First-principles data

formula & symmetry & case & method & remark & result & experiment \\
\hline
NaBC & P63/mmc & +1.5% biaxial strain in the (0001) plane & DFT-LDA & without LO-TO splitting & top optical phonon 1025 cm-1 & - \\
Cs3RbTe2 & P-4m2 & - & DFT-LDA & - & volume 53 Å³/atom & - \\
BAl$_3$P$_3$As & Pm & - & HSE & - & calculated smallest direct gap 1.407 eV & - \\
HgNi & Pm-3m & - & HISS & - & calculated band gap 0.0 eV & - \\
CdZn2In2O6 & R3m & at 2.5 GPa & MACE-MPA-0 (machine-learned potential) & without LO-TO splitting & top optical phonon 643 cm-1 & - \\
calcium indium oxide (CaIn$_2$O$_4$) & Fd-3m & - & r²SCAN & - & lattice constant a 9.280 Å; density 5.547 g/cm³; mean distance to the nearest neighbour 2.203 Å; mean distance from O to its 4 nearest neighbours 2.207 Å & - \\
SrPt$_2$Cu$_3$ & P6/mmm & - & GGA-PBEsol & - & lowest optical phonon at the zone centre (negative if imaginary) 70.29 cm⁻¹; resistivity from phonons at 300 K (in the basal plane) 14.50 μΩ cm; resistivity from phonons at 300 K (along c) 8.664 μΩ cm; electron-phonon coupling constant λ 0.255; electrons' mean free path at 300 K 12.09 nm & - \\
CuMnSb & P4/nmm & - & GGA-PBEsol & - & density of states within about 0.2 eV of the Fermi level 0.646 states/eV per atom; spin polarisation near the Fermi level 37.21 %; largest spin moment on one atom 1.966 μB & CuMnSb (cubic, F-43m): ordered moment = 3.9 μB (for Mn, 4.2 K) \\
YScIn$_2$N$_4$ & Pmm2 & - & DD-RSH-CAM & - & calculated smallest direct gap 2.574 eV & - \\
ScRuNiGa & F-43m & in the unit cell of ScRuNiAl & GGA-PBEsol & - & net moment 0.0 μB/atom & - \\
NiCu$_3$ & Pm-3m & in the unit cell of NiPt$_3$ & DFT-LDA & without LO-TO splitting & top optical phonon 125 cm-1 & - \\
AgSnGaF$_6$ & P312 & biaxially strained by -2% in the (11-20) plane & HSE & - & calculated band gap 4.2 eV & - \\